DFT results

Al2Cu2Ca [I4/mmm], (1 0 0) surface plane, 8.3 Å film | GGA-PBEsol (remark: doubtful) | density of states within about 0.2 eV of the Fermi level: 0.532 states/eV per atom
B2 RuAl [Pm-3m] | WC | density of states within about 0.4 eV of the Fermi level: 0.765 states/eV per atom
ordered Cs2Te1.5Se1.5 [P1] | PET-OMAD-S+D3(BJ) (machine-learned potential) | transverse speed of sound in a polycrystal: 1.487 km/s | elastic Debye temperature: 150.5 K
Al2ScSi2 [P-3m1], (10-11) surface plane, 9.3 Å film | rev-vdW-DF2 (remark: doubtful: it includes the strain energy of another functional's geometry) | surface energy: 1.02 J/m2
CsFeGaF6 [P312], (11-20) surface, 10.8 Å film | r²SCAN | electron affinity: 3.15 eV
Cd3Gd [P63/mmc] | HSE06 | net magnetic moment: 1.85 μB/atom
Nb5Si3 [P63/mcm], arsenic substituting for niobium (8-fold site), 1 in 20 | r²SCAN | density of states within about 0.4 eV of the Fermi level: 0.656 states/eV per atom
ordered Mg0.5Hg0.5I [R-3m], (11-20) surface plane, 8.2 Å film | optPBE-vdW (remark: doubtful: the cells may differ in a second way, such as a distortion that only some of them made, so their differences needn't come from the stated change) | electron affinity: 3.05 eV
NbAlO4 [P2/c], (0 0 1) surface plane, 9.7 Å film | HSE06 | mean distance to the nearest neighbour: 1.849 Å | distance between the film's outermost nuclei: 8.933 Å | shortest distance between two atoms: 1.802 Å
Ti3Fe [Pm-3n] | LDA | computed band gap: 0.00 eV
In4Rh6TiHf [Amm2] | MACE-MPA-0 (machine-learned potential) | formation energy: -0.63 eV/atom
In7GaP6Sb2 [Cm], neutral P vacancy (site 4 of 4), 32-atom cell, from the pure elements | r2SCAN+SOC (remark: doubtful: it includes the strain energy of another functional's geometry) | formation energy: 2.69 eV
Al8Cu4Rh3Co [Imm2] | GGA-PBEsol | formation energy: -0.63 eV/atom
NiCoFe [Pnma] | GGA-PBEsol | formation energy: 0.01 eV/atom
Ag2CaBaAs2 [P-3m1], zinc substituting for silver, 12.5% Zn | r²SCAN | computed gap between filled and empty levels: 0.000 eV
Au2La3Si4 [C2/m], (1 1 0) surface plane, 7.9 Å film | GGA-PBEsol | density of states within about 0.2 eV of the Fermi level: 0.430 states/eV per atom